CH₄* dissociation to CH₃* + H* on CHC/Rh(111) with 4.0 CHC species/nm² (periodic surface cell of 1.01 square nanometres) was studied in harmonic transition-state theory on rev-vdW-DF2 (remark: this method missed its lab check on clean surfaces' barriers; the surface itself rearranges; the layer rearranges into a lower form than its reference), where its log10 of the rate constant of the forward reaction in s⁻¹ at 200 °C equals 3.2, its log10 of the rate constant of the forward reaction in s⁻¹ at 300 °C equals 4.4, its log10 of the rate constant of the forward reaction in s⁻¹ at 400 °C equals 5.2, its lg(k_rev/s⁻¹) at 300 °C, site-normalised, unit coverages equals 7.9 and its common logarithm of the reaction probability per surface collision from the gas phase at 300 °C, layer blocking not included equals -6.5. the reaction CH3N(CH2)CH2* → CH3N(CH)CH2* + H* on Al/Ir-terminated IrAl(110) was studied in harmonic transition-state theory on optB88-vdW//rev-vdW-DF2 (remark: the same calculation in rev-vdW-DF2 missed its lab check on barriers), where its log10 of the rate constant of the forward reaction in s⁻¹ at 200 °C equals 3.5, its log10 of the rate constant of the forward reaction in s⁻¹ at 300 °C equals 5.2, its log10 of the rate constant of the forward reaction in s⁻¹ at 400 °C equals 6.4 and its lg(k_rev/s⁻¹) at 300 °C, site-normalised, unit coverages equals 1.4. Within harmonic transition-state theory on optB88-vdW//rev-vdW-DF2, the reaction Ru(C6H6)(chd)* → Ru(cyclo[CCHCHCHCHCH])(chd)* + H* on Ru(10-15) (chd: 1,3-cyclohexadiene) (remark: the same calculation in rev-vdW-DF2 missed its lab check on barriers) is found to have a log10 of the rate constant of the forward reaction in s⁻¹ at 200 °C of 11.2, a log10 of the rate constant of the forward reaction in s⁻¹ at 300 °C of 11.6, a log10 of the rate constant of the forward reaction in s⁻¹ at 400 °C of 11.8, a lg(k_rev/s⁻¹) at 300 °C, site-normalised, unit coverages of -6.5 and a log10 of the probability of reaction per surface impingement from the gas at 300 °C of 0.0. Within harmonic transition-state theory on RPBE//rev-vdW-DF2, CCC* → C2* + C* on Si-terminated Mo₅Si₃(110) (remark: the saddle has no imaginary mode on a rigid slab) is found to have a log10 of the rate constant of the forward reaction in s⁻¹ at 200 °C of -8.0, a log10 of the rate constant of the forward reaction in s⁻¹ at 300 °C of -4.4, a log10 of the rate constant of the forward reaction in s⁻¹ at 400 °C of -1.8 and a lg(k_rev/s⁻¹) at 300 °C, site-normalised, unit coverages of 7.5. Within harmonic transition-state theory on optB88-vdW//rev-vdW-DF2, the surface reaction Ta(HBr)(NH)Br₂* → Ta(NH)Br₂* + HBr* on the N termination of ε-phase TaN(101̄1) (remark: the same calculation in rev-vdW-DF2 missed its lab check on barriers) is found to have a log10 of the rate constant of the forward reaction in s⁻¹ at 200 °C of 8.4, a log10 of the rate constant of the forward reaction in s⁻¹ at 300 °C of 9.1, a log10 of the rate constant of the forward reaction in s⁻¹ at 400 °C of 9.6 and a lg(k_rev/s⁻¹) at 300 °C, site-normalised, unit coverages of 3.9. Within harmonic transition-state theory on optB88-vdW//rev-vdW-DF2, the reaction SiHN(C(CH3)(NCH3))(CH3)* → SiN(C(CH3)(NCH3))(CH3)* + H* on Ru/Si-terminated CsCl-type RuSi(110) (remark: the same calculation in rev-vdW-DF2 missed its lab check on barriers) is found to have a log10 of the rate constant of the forward reaction in s⁻¹ at 200 °C of -3.3, a log10 of the rate constant of the forward reaction in s⁻¹ at 300 °C of -0.8, a log10 of the rate constant of the forward reaction in s⁻¹ at 400 °C of 1.1 and a lg(k_rev/s⁻¹) at 300 °C, site-normalised, unit coverages of 2.1. the reaction MoI4* + Si* → MoI3* + SiI* on Si-terminated hexagonal MoSi2(10-11) was studied in harmonic transition-state theory on rev-vdW-DF2 (remark: this method missed its lab check on barriers; the surface itself rearranges; a lower path, on which other bonds change too, may exist), where its log10 of the forward rate constant in s⁻¹ at 200 °C, per site at unit coverages equals 5.0, its log10 of the forward rate constant in s⁻¹ at 300 °C, per site at unit coverages equals 6.4, its log10 of the forward rate constant in s⁻¹ at 400 °C, per site at unit coverages equals 7.3 and its lg(k_rev/s⁻¹) at 300 °C, site-normalised, unit coverages equals 4.0. Within harmonic transition-state theory on optB88-vdW//rev-vdW-DF2, SiHF₂(a) → SiHF(a) + F(a) on the Mo(110) facet (remark: the same calculation in rev-vdW-DF2 missed its lab check on barriers) is found to have a log10 of the rate constant of the forward reaction in s⁻¹ at 200 °C of 7.7, a log10 of the rate constant of the forward reaction in s⁻¹ at 300 °C of 8.6, a log10 of the rate constant of the forward reaction in s⁻¹ at 400 °C of 9.2 and a lg(k_rev/s⁻¹) at 300 °C, site-normalised, unit coverages of 7.0. surface decomposition of CH₂NH₂* to CH₂NH* + H* on the Si termination of tetragonal-phase WSi₂(112) was studied in harmonic transition-state theory on RPBE//rev-vdW-DF2, where its log10 of the rate constant of the forward reaction in s⁻¹ at 200 °C equals 2.8, its log10 of the rate constant of the forward reaction in s⁻¹ at 300 °C equals 4.6, its log10 of the rate constant of the forward reaction in s⁻¹ at 400 °C equals 5.8 and its lg(k_rev/s⁻¹) at 300 °C, site-normalised, unit coverages equals 1.4. decomposition of adsorbed Rh(PF₃)₄ to adsorbed Rh(PF₃)₃ and adsorbed PF₃ on Al/Rh-terminated RhAl(110) was studied in harmonic transition-state theory on r2SCAN+rVV10//rev-vdW-DF2 (remark: the same calculation in rev-vdW-DF2 missed its lab check on barriers; the saddle has no imaginary mode on a rigid slab), where its log10 of the rate constant of the forward reaction in s⁻¹ at 200 °C equals 11.8, its log10 of the rate constant of the forward reaction in s⁻¹ at 300 °C equals 11.8, its log10 of the rate constant of the forward reaction in s⁻¹ at 400 °C equals 11.8 and its lg(k_rev/s⁻¹) at 300 °C, site-normalised, unit coverages equals -6.4. IrCl* + H* → Ir* + HCl* on the Si-terminated IrSi(011) surface (lattice parameters b < a < c) was studied in harmonic transition-state theory on r2SCAN+rVV10//rev-vdW-DF2 (remark: the same calculation in rev-vdW-DF2 missed its lab check on barriers; only an estimate, as no saddle converged), where its log10 of the forward rate constant in s⁻¹ at 200 °C, per site at unit coverages equals -6.9, its log10 of the forward rate constant in s⁻¹ at 300 °C, per site at unit coverages equals -3.4, its log10 of the forward rate constant in s⁻¹ at 400 °C, per site at unit coverages equals -1.0 and its lg(k_rev/s⁻¹) at 300 °C, site-normalised, unit coverages equals 10.8. Within harmonic transition-state theory on optB88-vdW//rev-vdW-DF2, CCHCH₂CHC(a) → CCHCHCHC(a) + H(a) on the Ir(111) facet (remark: the same calculation in rev-vdW-DF2 missed its lab check on barriers) is found to have a log10 of the rate constant of the forward reaction in s⁻¹ at 200 °C of 2.7, a log10 of the rate constant of the forward reaction in s⁻¹ at 300 °C of 4.5, a log10 of the rate constant of the forward reaction in s⁻¹ at 400 °C of 5.8 and a lg(k_rev/s⁻¹) at 300 °C, site-normalised, unit coverages of 3.0.